Computed values

Task: estimate the PBEsol result for a neutral germanium vacancy defect (v_Ge) (site 2 of 7) in Sn3Ge7 (Cm, no. 8) (calculated in a cell of 30 atoms).
Answer: average outward displacement of the defect's nearest neighbors -0.362 Å and maximum atomic displacement in the host lattice 0.471 Å

Q: What does r2SCAN give for a neutral Si vacancy in stishovite (SiO2) (P42/mnm) (24-atom cell)?
A: The average outward displacement of the defect's nearest neighbors is 0.117 Å and the maximum atomic displacement in the host lattice is 0.141 Å.

Task: estimate the PBE result for a neutral carbon vacancy defect (v_C) (site 4 of 5) in SnSi4C5 (R3m, no. 160) (calculated in a cell of 30 atoms).
Answer: average outward displacement of the defect's nearest neighbors -0.098 Å and maximum atomic displacement in the host lattice 0.162 Å

Task: estimate the PBEsol result for a neutral vanadium vacancy defect (Va_V) in VAl (P-6m2, no. 187) (calculated in a cell of 36 atoms).
Answer: average outward displacement of the defect's nearest neighbors 0.046 Å and maximum atomic displacement in the host lattice 0.146 Å

Q: What does PBE give for a neutral silicon-on-titanium antisite (Si_Ti) (site 3 of 3) in WTi3Si4 (Pmm2, no. 25) ((001) biaxial strain ε = -0.5% (a {10-10} plane of the underlying hexagonal structure), 32 atoms per cell)?
A: The average outward displacement of the defect's nearest neighbors is -0.021 Å and the maximum atomic displacement in the host lattice is 0.111 Å.

Q: What does PBEsol give for a neutral nickel vacancy defect (v_Ni) (site 2 of 2) in CoNi3Si8 (Pmmm, no. 47) (calculated in a cell of 24 atoms)?
A: The average outward displacement of the defect's nearest neighbors is -0.111 Å and the maximum atomic displacement in the host lattice is 0.141 Å.

Q: What does PBEsol give for a neutral tin vacancy defect (v_Sn) in Ba2TiSnO6 (Amm2, no. 38) (calculated in a cell of 40 atoms)?
A: The average outward displacement of the defect's nearest neighbors is 0.119 Å and the maximum atomic displacement in the host lattice is 0.217 Å.

Task: estimate the PBE+D3(BJ) result for a neutral Mo vacancy in MoTaS4 (P-6m2) (24-atom cell).
Answer: average outward displacement of the defect's nearest neighbors 0.039 Å and maximum atomic displacement in the host lattice 0.057 Å

Task: estimate the PBE result for a neutral scandium vacancy defect (v_Sc) (18-fold site) in Sc3Au3Ga8 (C2/m, no. 12) (calculated in a cell of 28 atoms).
Answer: average outward displacement of the defect's nearest neighbors -0.013 Å and maximum atomic displacement in the host lattice 0.077 Å

Task: estimate the PBEsol result for a neutral arsenic vacancy defect (v_As) in Ga3PAsSb (P3m1, no. 156) (calculated in a cell of 24 atoms).
Answer: average outward displacement of the defect's nearest neighbors -0.504 Å and maximum atomic displacement in the host lattice 1.726 Å

Q: What does PBEsol give for a neutral titanium vacancy defect (v_Ti) (next to 1 C and 2 N) in HfTi3CN (Amm2, no. 38) (calculated in a cell of 24 atoms)?
A: The average outward displacement of the defect's nearest neighbors is 0.070 Å and the maximum atomic displacement in the host lattice is 0.153 Å.

Q: What does r2SCAN give for a neutral copper-on-ruthenium antisite (Cu_Ru) in RuCuAl4 (R-3m, no. 166) (calculated in a cell of 24 atoms)?
A: The average outward displacement of the defect's nearest neighbors is 0.022 Å and the maximum atomic displacement in the host lattice is 0.033 Å.